Computed values

monoclinic Mo₂S₂SeTe (space group Cm)
functional: rVV10
lowest Γ-point phonon frequency excluding acoustic modes (imaginary reported as negative): 102.8 1/cm